Simulation summary

Compound	Case	Method	Remark	Hafnium 4f7/2 core-electron binding energy shift (ΔCEBE) from the same level in the substrate [eV]
aminated monoclinic HfO2(001), with 3.8 bridging NH2 and 3.8 bridging OH per nm²	surface Hf atom (bonded to 6 O and N, and to F of the adsorbate; 1.5 Å below the adsorbate-free surface's top heavy atom) beside intact adsorbed BF3, coverage 0.95 per nm²	PBEsol ΔSCF on r2SCAN+rVV10 geometries	its lab check passed, but had no case like this; the surface is metastable, as it has a lower form; less sure for a transition metal in a compound	0.36